Computed values

At the DFT-HSE06 level, germanium replacing aluminum neighboring silicon replacing aluminum in w-AlN (charge +1, spin 1/2, about Cs symmetry, nucleus: N with 3 Al at 1.87 to 1.91 Å and 1 Ge at 1.96 Å, 1.96 Å from the atom with the most spin) (remark: this charge is never the stable one) shows an isotropic ¹⁴N hfcc of 61.1 MHz, an axial part b of the ¹⁴N hyperfine interaction (A∥ = a_iso + 2b) of 6.63 MHz, a ¹⁴N nuclear quadrupole coupling constant of 1.51 MHz, a quadrupole asymmetry parameter of 0.08, a Voronoi atomic spin population ρ of 0.143 electrons and a site-projected net spin of s character (PAW sphere) of 0.020 electrons.